DFT results

Compound	Symmetry	System	Method	Remark	Result
the reaction H2* + F* → HF* + H* on Si-terminated HfSi(210) (axes b < c < a)	-	-	optB88-vdW//rev-vdW-DF2	the same calculation in rev-vdW-DF2 missed its lab check	activation barrier from the separately adsorbed reactants 1.72 eV
gas-phase formation of HfH2F2 and AlH2F from HfHF3 and AlH3 via ligand exchange	-	-	collision-limit rate theory on r2SCAN-D4//ωB97X-D3(BJ)	not checked against measurements; no saddle was found, and the real rate may be far lower; the pair may be trapped as a complex	log10 of an upper bound on the rate constant in cm³ molecule⁻¹ s⁻¹ (100 °C, high-pressure limit) -15.3; log10 of an upper bound on the rate constant in cm³ molecule⁻¹ s⁻¹ (200 °C, high-pressure limit) -13.8; log10 of an upper bound on the rate constant in cm³ molecule⁻¹ s⁻¹ (300 °C, high-pressure limit) -12.9; log10 of an upper bound on the rate constant in cm³ molecule⁻¹ s⁻¹ (400 °C, high-pressure limit) -12.2
adsorbate-free Mo(110)	-	band of the bend of CH bonded to two C and Mo (mixed with the bend of CH bonded to two C and two Mo; C-C stretch of CH bonded to two C and Mo; the 4th highest in wavenumber of 6 such; one mode per cell) at the reacting site after the step aniline → NHPh* + H* (aniline dissociates at a bond to H), cell area 1.1 nm²	r2SCAN+rVV10	such values missed their lab check in r2SCAN+rVV10; the product may have lower forms	harmonic wavenumber 928 cm-1
monoclinic ZrO2	P21/c	Ag on Zr's site, charge +2, spin 1/2, about C1 symmetry	HSE06	a lower, rearranged state exists	net spin on all the Ag atoms 0.00 electrons; net spin on all the O atoms 1.04 electrons; net spin on all the Zr atoms -0.03 electrons
ZB GaAs	-	As vacancy neighboring a Ga antisite on the As site, charge +2, spin 1/2, about Cs symmetry, nucleus: Ga with 3 As at 2.43 to 2.47 Å and 1 Ga at 2.46 Å, 2.46 Å from the atom with the most spin, mean of 2 alike	DD-PBE0 on HSE06 geometries	probably depends on the cell's size	net spin on the atom (in its Voronoi cell) 0.115 electrons
Ti	P63/mmc	Bi on Ti's site at the top of the slip by 1/3[-12-10] on (10-10)	RPBE on r2SCAN geometries	not checked against measurements	segregation energy (on the site nearest the fault plane, negative if bound) -0.175 eV; segregation energy (on the lowest site near the fault, negative if bound) -0.433 eV
OH-terminated anatase TiO2(001) with 4.7 terminal OH groups per nm²	-	reaction O-Ti(C5Me5)(OMe)2* + H2O → O-Ti(C5Me5)(OH)(OMe)* + MeOH (co-reactant's ligand exchange; following O-H* + Ti(C5Me5)(OMe)3 → O-Ti(C5Me5)(OMe)2* + MeOH; the grafted Ti is bonded to one O of the surface), 1.28 nm² surface cell	RPBE//r2SCAN+rVV10	not checked against measurements	adsorption energy before reaction (negative if bound) -0.12 eV; reaction energy (from the separated reactants to the separated products) -0.01 eV; reaction energy (from the separated reactants to the adsorbed products, before desorption) 0.72 eV; desorption energy of the gaseous product -0.74 eV
HfSiO4	I4_1/amd	substitutional Gd impurity at the Si site	r2SCAN with HSE06 band edges	the carriers may be the host's own; a charge may not be stable; this method missed its lab check	highest stable charge 3 e
formation of adsorbed H2O from Ru(OH)* and H*, leaving Ru*, on Al/Ru-terminated RuAl(110)	-	-	RPBE//rev-vdW-DF2	the saddle is only one stage's, and another may be higher; DFT didn't follow the whole path	activation barrier from the separately adsorbed reactants 1.49 eV
diffusion of the pair of substitutional Si and a vacancy on Ni sites along the Σ7 (321)[-111] symmetric tilt grain boundary in CsCl-type NiAl	-	-	PBEsol	not checked against measurements; a path might leave an antisite behind; the defect's lowest form includes an antisite, and might come apart	migration barrier in the easiest direction minus the bulk's -0.40 eV; migration barrier in the easiest direction minus the bulk's, plus the segregation energy -1.60 eV
wurtzite GaN	P6_3mc	interstitial Be atom neighboring a substitutional Mn impurity at the Ga site, charge +2, spin 2, about Cs symmetry, nucleus: Ga with 4 N at 1.94 to 1.95 Å, 3.18 Å from the atom with the most spin, mean of 2 alike	HSE06	-	quadrupole coupling eQVzz/h of ⁶⁹Ga 3.55 MHz; field-gradient asymmetry η 0.70; net spin on the atom (in its Voronoi cell) 0.010 electrons; net s spin on the atom (in its PAW sphere) 0.003 electrons; net p spin on the atom (in its PAW sphere) 0.005 electrons; net d spin on the atom (in its PAW sphere) 0.002 electrons
one added water molecule, intact or split into two hydroxyls, in amorphous Ga-Zn oxide (Ga:Zn = 2:1)	-	-	HSE06	a learned potential made the glass; not checked against measurements, and a related check on crystals missed	standard deviation over sites beside voids of the energy as two hydroxyls less that as the whole molecule 0.37 eV
Si0.5Ge0.5(100)-(2×1), with one Cl on each dimer atom	-	Cl atom (bonded to Si of the surface) of reacted ClF3 (split into Cl (on Si) and 3 × F (on Si)), coverage 0.82 per nm²	PBEsol ΔSCF on r2SCAN+rVV10 geometries	one random arrangement of the alloy; other products may be lower	core-level Cl 2p3/2 binding energy (from the vacuum level of the adsorbate-free surface, calibrated to one measured line) 205.29 eV
2H-WSe2	P6_3/mmc	substitutional Ti impurity at the W site, spin state with total moment 0 μB for defect charge 0 and 1 μB for defect charge -1	r²SCAN	the spin is unsure; such energies were too low in their lab check	vertical emission energy if radiative (electron capture at charge 0) 0.95 eV; vertical photoionization energy (electron release from charge -1) 0.97 eV; vertical emission energy if radiative (hole capture at charge -1) 0.11 eV; vertical photoionization energy (hole release from charge 0) 0.12 eV
(110) CuCl	-	reaction Cu(CO)2* + Cl* → Cu vacancy + CuCl(CO)2(g) at a top Cu atom (originally bonded to 3 Cl), 1.60 nm² surface cell	r2SCAN+rVV10	not checked against measurements; a state may be metastable; the whole slab distorted, so it may not be the real surface	desorption energy of the etch product 1.80 eV
pristine rutile GeO2(110)	-	etch step CH3Cl(g) → CH3 (on 1 O) + Cl (on 1 Ge) (CH3Cl breaking its C-Cl bond), 1.07 nm² surface cell	r2SCAN+rVV10	sensitive to the slab's thickness	highest occupied level of the slab (before the step, relative to vacuum) -8.28 eV; lowest unoccupied level of the slab (before the step, relative to vacuum) -6.02 eV; change in the cell's outward dipole (at the transition state, from the surface before the step) 0.74 e Å
clean InAs (110)	-	reaction In(CH3)3(g) → In(CH3)2* + CH3* (dissociative adsorption; In(CH3)2 goes to the As atom and CH3 to the In atom) at two bonded surface atoms (bare In and bare As), 1.57 nm² surface cell	HSE06-D3(BJ)//r2SCAN+rVV10	not checked against measurements	adsorption energy before reaction (negative if bound) -1.39 eV; reaction energy (from the separated reactants to the product) -1.72 eV
reaction Ru(CH2CHCHCH2)(PhEt)* → Ru(cyclo[C(CHCH3)CHCHCHCHCH])(CH2CHCHCH2)* + H* on Ru(0001) precovered with 7.5 O per nm²	-	1.59 nm² cell, PhEt: ethylbenzene	r2SCAN+rVV10//rev-vdW-DF2	the same calculation in rev-vdW-DF2 missed its lab check on clean surfaces' barriers; an adsorbate's ring lies on the surface, and has nearly left its metal; an adsorbed state may be short-lived	activation barrier from the adsorbed reactant 0.34 eV
interstitial H in amorphous InGaZnO4 of low density (5.53 g/cm³)	-	168-atom sample no. 2	HISS + transition-state theory with r2SCAN prefactors	a learned potential made the glass; the activation energy is too high, to judge by measurements	activation energy of the defect's diffusivity (charge +1, 100 to 400 °C) 1.22 eV; log10 of the diffusivity's Arrhenius prefactor in cm²/s (charge +1, 100 to 400 °C) -1.5
initially bare amorphous HfO2, then modified (added HBr: 7.5 per nm²)	-	recoil ejection of HfBr3 from the surface, kick along the outward normal to the group HfBr3 as a whole, which has 2 Hf-Br and 1 Hf-O bonds to the surface and whose Hf lies 1.29 Å below the highest atom, 1.19 nm² cell at 0 K, one trajectory after a recoil of 3.584 eV	r2SCAN molecular dynamics	may be off, as the trajectory didn't conserve energy well; a learned potential made the glass	angle of its flight from the normal (as the HfBr3(OH) comes clear) 16 degrees; kinetic energy of its lateral motion (as the HfBr3(OH) comes clear) 0.05 eV; kinetic energy of its rotation and vibration (as the HfBr3(OH) comes clear) 0.53 eV; kinetic energy of the slab (as the HfBr3(OH) comes clear) 0.70 eV; largest displacement in the slab (as the HfBr3(OH) comes clear) 2.50 Å
amorphous In-Zn oxide (In:Zn = 2:1)	-	O atom (bonded to 4 In at 2.11 to 2.28 Å) (the lower in coupling of 2 such), defect-free, quenched sample 4	r²SCAN	such values missed their lab check; a learned potential made the glass	quadrupole coupling C_Q of ¹⁷O 1.79 MHz; field-gradient asymmetry η 0.77
Ta2O5 (amorphous)	-	reaction Ta-O + H2S → Ta-SH + H-O of one molecule with one Ta-O bond, for one 2.02 Å bond taken as typical, leaving O linking 2 Ta at 167°, attacked Ta 6-fold coordinated by O, before uptake of the gas molecule	r2SCAN+rVV10	a learned potential made the glass	Bader charge of the attacked Ta 2.99 e; Bader charge of the leaving O -1.13 e
V_O in amorphous In-Sc-O (In:Sc = 5:1 at. ratio)	-	-	HSE06 (relaxed in HSE06)	a learned potential made the glass; not checked against measurements; the RPA puts such levels lower in energy; leaves out sites that trap nothing; at some sites another trap is over 1 eV lower	standard deviation over sites of the transition level (+2/0) 0.50 eV; standard deviation over sites of the transition level (+2/0, after any downhill hop at each charge) 0.34 eV; standard deviation over sites of the transition level (+2/0, with both charges kept at one site) 0.30 eV
near-interfacial N atom occupying one Si site in a stack of SiO2 on the polar planes of 4H-SiC	-	SiO2 on carbon-face (000-1) 4H-SiC, site in the SiC 0.6 Å away from interface 2, with 4 nearest-neighbour C	HSE06	one site in one model	net spin moment (charge state -2) 1 μB; length of the N atom's shortest bond, to C (charge state -2) 1.419 Å; intrinsic atomic orbital (IAO) charge of the N atom (charge state -2) -0.77 e; largest Hirshfeld spin of one atom, on C (charge state -2) 0.41 μB